Calculated properties

Al3Ir in P63/mmc, free-standing 0.45 nm diameter [0001] nanowire, 8 atoms per repeat, as Al6Ir2 / PBEsol on rescaled r2SCAN geometries (remark: not checked against measurements; partly reconstructed from the ideal cut; run without spin, though it may be magnetic) / excess energy with respect to bulk at 0 K: 1.633 eV/atom / effective surface energy γ<sub>eff</sub> at 0 K (excess energy per nominal area): 1.92 J m⁻²
Pt<sub>2</sub>Al<sub>3</sub> intermetallic in P-3m1, trigonal, freestanding (01-12) thin film (t = 1.48 nm), 21 atomic layers / r2SCAN (remark: not checked against measurements) / excess energy with respect to bulk at 0 K: 0.227 eV/atom / effective surface energy γ<sub>eff</sub> at 0 K (excess energy per nominal area): 1.69 J m⁻²